First-principles data

| Crystal | Space group | System | Theory | Remark | Result |
|---|---|---|---|---|---|
| InGaZnO4 | P2/m | vacancy of In next to a vacancy of O, with its cations ordered, on the In site with 6 O neighbours at a mean 2.19 Å and the O site with 3 In + 1 Zn neighbours at a mean 2.12 Å, net spin 2 μB at charge +1 and 1 μB at charge 0 | HSE06 | one charge is never the lowest (negative U) | generalized coordinate change ΔQ, charge states +1/0 3.53 amu^½ Å; largest atom displacement on changing charge state, +1/0 0.20 Å |
| H interstitial close to the Si(001)/HfO2 interface | - | 6.9 Å into the amorphous HfO2 from interface 2, the lower (001) face of Si against HfO2, bonded to 1 O at charge +1, bonded to 2 Hf at charge -1 | HSE06 | one site in one model; one charge is only metastable; this method missed its lab check; includes rebonding | offset ΔQ of the potential energy minima in the configuration coordinate diagram, +1/-1 15.4 amu^½ Å |